First-principles data

compound  space group  system  functional  remark  result
Ru(0001) slab with an ordered (2×2) overlayer of O adatoms in threefold hcp positions (¼ monolayer)  -  surface Ru atom (bonded to H and 9 Ru, and to Si of the adsorbate; 1.1 Å below the adsorbate-free surface's top heavy atom) beside reacted SiH2(NHtBu)2 (split into C8H20N2Si (on O and Ru) and 2 × H (on Ru)), adsorbate coverage of 0.57 per nm²  PBEsol ΔSCF on r²SCAN+rVV10 geometries  its lab check passed, but had no case like this; other products may be lower  core-level Ru 3d5/2 binding energy (from the Fermi level, calibrated to one measured line) 279.66 eV; core-level Ru 3d5/2 binding-energy shift (relative to the substrate's own line) -0.33 eV
monoclinic ZrO$_{2}$  -  platinum substituting for zirconium ($\mathrm{Pt_{Zr}}$), charge +2, spin 1, about C1 symmetry, nucleus: Zr with 7 O at 2.05 to 2.28 Å, 3.72 Å from the atom with the most spin  PBEsol on HSE06 geometries  hardly checked against measurements for such a metal; a lower, rearranged state exists; the isotropic part lacks core polarization  axial ⁹¹Zr hyperfine coupling b (A∥ = a + 2b) -1.25 MHz
monoclinic HfO$_{2}$  No. 14  defect pair of yttrium substituting for hafnium and interstitial lithium ($\mathrm{Y_{Hf}}$–$\mathrm{Li_{i}}$), charge +1, spin 1/2, about C1 symmetry, nucleus: Hf with 7 O at 2.04 to 2.20 Å, 2.1 Å from the atom with the most spin  PBEsol on HSE06 geometries  a lower, rearranged state exists; the isotropic part lacks core polarization  isotropic ¹⁷⁷Hf hyperfine coupling a -13.7 MHz; axial ¹⁷⁷Hf hyperfine coupling b (A∥ = a + 2b) -0.36 MHz
TiSi$_{2}$O$_{6}$ with an amorphous structure  -  one CO2 molecule, static structure, most stable location in one simulation box, center-to-nearest-atom distance in undisturbed glass: 2.92 Å, shortest O···O contact: 2.80 Å  r²SCAN+rVV10  a learned potential made the glass; for the intact gas, which may also react with the glass  harmonic wavenumber of the guest with the glass held still (highest mode) 2410 cm-1; harmonic wavenumber of the guest with the glass held still (2nd highest mode) 1360 cm-1; harmonic wavenumber of the guest with the glass held still (3rd highest mode) 640 cm-1; harmonic wavenumber of the guest with the glass held still (4th highest mode) 640 cm-1; harmonic wavenumber of the guest with the glass held still (5th highest mode) 150 cm-1; harmonic wavenumber of the guest with the glass held still (6th highest mode) 90 cm-1
La$_{2}$Si$_{2}$O$_{7}$ with an amorphous structure  -  reaction Si-O + HF → Si-F + H-O of one molecule with one Si-O bond, one representative site, d(Si–O) = 1.66 Å, ∠Si–O–Si = 118°, attacked Si bound to 4 O, leaving O to 2 Si  r²SCAN+rVV10  not checked against measurements; a learned potential made the glass; other bonds change too; the search is unsure in glasses with a metal  energy of the molecule beside the bond before it reacts (relative to the free gas and the empty glass) 0.01 eV
aqueous-phase complexation reaction Zr(OH)$_{4}$(H$_{2}$O)$_{2}$ + C$_{4}$H$_{7}$NO$_{4}$ ⇌ Zr(C$_{4}$H$_{5}$NO$_{4}$)(OH)$_{2}$(H$_{2}$O)$_{2}$ + 2 H$_{2}$O  -  ligand, in any protonation state: L-aspartate  ωB97M-V/SMD//B3LYP-D4 with 12 explicit outer waters plus a DLPNO-CCSD(T) correction found without them  not checked against measurements, and ωB97M-V/SMD's mean absolute error on binding constants is 2.5 log units  log10 of the equilibrium constant at 25 °C 8.5
α-cristobalite SiO$_{2}$ (101) with silanol number α$_{OH}$ = 4.9 nm⁻² (single silanols)  -  O atom (in C9H22O4V; bonded to C and V; one of 3 alike) of the adsorbed product of the step O-H* + VO(OiPr)3 → O-V(OH)(OiPr)3*, adsorbate coverage of 0.61 per nm²  r²SCAN ΔSCF on r²SCAN+rVV10 geometries  its lab check passed, but had no case like this; the product may have lower forms  core-level O 1s binding energy (from the vacuum level of the adsorbate-free surface, calibrated to one measured line) 537.20 eV; core-level O 1s binding-energy shift (relative to the substrate's own line) -0.77 eV; initial-state part of the O 1s shift (relative to the substrate's own line) 0.66 eV; final-state (screening) part of the O 1s shift (relative to the substrate's own line) -1.43 eV
Si$_{2}$Cl$_{6}$(ads) on (Co,Si)-terminated CoSi(100) with CO(ads) already present at 3.4 nm⁻²  -  A = 1.17 nm²  RPBE//rev-vdW-DF2  the same calculation in rev-vdW-DF2 missed its lab check on clean surfaces; an adsorbed state may be short-lived  change in adsorption energy from the clean surface (positive if weaker) 0.98 eV
CoSi$_{2}$  No. 225  cubic fluorite, shear plane (110), shear direction [001], all other σ$_{ij}$ = 0  r2SCAN  the structure may change to another form before the highest stress; past the first instability in r2SCAN  volume change (at 28% shear strain) 1.0 %; volume change (at 31.5% shear strain) 0.9 %; volume change (at 35% shear strain) 0.7 %; volume change (at 38.5% shear strain) 0.1 %; volume change (at 42% shear strain) -5.9 %
gaseous NbO(NH2)2  -  name: diamidooxoniobium  binary-encounter-Bethe (BEB) theory on G0W0 levels//ωB97X-D3(BJ)  not checked against measurements  peak total electron-impact ionization cross section 12.6 Å²; electron energy at the peak of the ionization cross section 77 eV
interstitial O near the interface of HfO2/SiO2 on Si(110)  -  3.3 Å into the Si from interface 1, the upper (110) face of Si against SiO2, bonded to 2 Si at charge 0  r2SCAN  one site in one model; shallow levels aren't counted  stable charge across the gap of Si 0.00 e
β-Si3N4(0001) with 6.0 F and 6.0 NH per nm²  -  etch step (*N)2SiF2 + FNO(g) → (*N)SiF3 + *N(NO) (FNO breaking the Si-N back bond; once the site has reacted with 1 HF; the site also has a dative bond to *NH2), 1.50 nm² cell  HSE06-D3(BJ)//r²SCAN+rVV10  not checked against measurements  adsorption energy before reaction (negative if bound) -0.24 eV; reaction energy (from the separated reactants to the product) 0.26 eV